[DFT (PBEsol)] PtPd3Cu3 (R-3), neutral Pd vacancy, 28-atom cell: N(E) within ~0.4 eV of EF = 0.925 states/eV per atom
[DFT (PBEsol)] IrTa (Pmma), Bi substituting for Ir (site 2 of 2), 1 out of 12: substitutional energy = 3.12 eV
[r2SCAN+D3(BJ)] ordered Hg0.6Zn0.4Te(100) (#5), 15.0 Å thick: ionization potential = 5.48 eV
[rVV10] TiPt2SSe5 (#156), neutral platinum-site vacancy (VPt) (next to 6 Se), 36-site supercell: N(E) within ~0.4 eV of EF = 0.399 states/eV per atom
[HSE06 hybrid DFT] AuCuIn2Te4 (#82), cadmium on the gold site (CdAu), 1 out of 5 (remark: doubtful): substitutional energy = -0.02 eV
[HSE06 hybrid DFT] NbW2Mo3 (#65), neutral tungsten-site vacancy (VW), 36-atom cell, chemical potentials of the pure elements (remark: doubtful: it includes the strain energy of another functional's geometry): E_f = 4.57 eV
[DSH] Ca3Gd4O9 (#146), yttrium on the calcium site (YCa) (site 2 of 3), 1 out of 6: computed widest band gap in the vicinity of the Fermi level = 5.189 eV, computed energy separation between the highest filled and lowest empty states = 0.224 eV, total spin magnetic moment of the cell = 57 μ_B, largest single-site spin moment (m_max) = 7.075 μ_B
[HSE03+SOC] ZrSe2I2 (#12), isolated sheet, 4-layer slab: CBM depth below vacuum = 4.33 eV
[HSE06 hybrid DFT] BaLaCuO4 (#107), neutral oxygen-site vacancy (VO) (next to 1 Cu and 1 La), 35-site supercell: N(E) within ~0.4 eV of EF = 0.160 states/eV per atom
[DD-r2SCANH] RaMg2S3 (#71), bismuth on the sulfur site (BiS) (6-fold site), 1 out of 27: computed energy separation between the highest filled and lowest empty states = 1.723 eV, total spin magnetic moment of the cell = 1 μ_B, largest single-site spin moment (m_max) = 0.367 μ_B
[PET-MAD-S 1.6 (machine-learned potential)] Mg2Y3Ag (P4/mmm): elastic modulus C44 = 34.92 GPa, isotropic Poisson ratio (VRH) = 0.287, isotropic aggregate VP = 4.181 km s⁻¹, polycrystalline shear wave velocity = 2.283 km s⁻¹, Debye temperature (elastic) = 254.8 K
[HSE06 hybrid DFT] GeBi2Te4 (#166), phosphorus on the tellurium site (PTe) (3-fold site), 1 out of 16 (remark: doubtful: it includes the strain energy of another functional's geometry): substitutional energy = 1.47 eV
[r2SCAN+D3(BJ)-ATM] RbRuF6(11-20) (#166), 11.7 Å thick: CBM depth below vacuum = 6.43 eV
[rev-vdW-DF2] ordered Ba1.5Ca0.5LaN2 (#6): cell volume per atom = 25.5 Å³/atom
[OFR2] RbMgAuTe2 (#67) (remark: doubtful: it includes the strain energy of another functional's geometry): ΔEf = -0.77 eV/atom
[r2SCAN meta-GGA] Ni2Co8Pt (#12): ρ = 10.56 g/cm³, average distance from each atom to its closest neighbor = 2.424 angstrom, cell parameter a = 12.84 angstrom, b-axis length = 3.607 angstrom, unit cell dimension c = 5.481 angstrom, β (conventional cell) = 103.6 deg
[r2SCAN meta-GGA] SrZn3Ga (I4mm), Ge substituting for Ga, 1 in 5: substitutional energy = -0.28 eV
[HSE06 hybrid DFT] RuRh3, (100) thin film, thickness of about 8 Å, with substitution of the outermost Ru by Os: computed VBM–CBM gap = 0.00 eV
[HSE06 hybrid DFT] La3Ga2Ge4(001) (#12), 8.5 Å thick: N(E) within ~0.2 eV of EF = 0.369 states/eV per atom
[WC] PbSn2Te3(100) (#71), 4.5 Å thick: ionization potential = 4.49 eV
[DFT (PBEsol)] CaLaAgTe3 (#63): electron effective mass m* = 0.54 m0
[DFT (PBEsol)] Sc5Ir3 (#2), titanium on the scandium site (TiSc) (site 2 of 3), 1 out of 20: N(E) within ~0.4 eV of EF = 0.789 states/eV per atom
[r2SCAN meta-GGA] B20 NiSi (P213), Rh substituting for Si, 1 in 16: substitutional energy = -1.99 eV
[PET-OMat-S (machine-learned potential)] K2RuCl4Br2 (#139): lowest zone-center optical phonon frequency (negative if imaginary) = -33.00 cm-1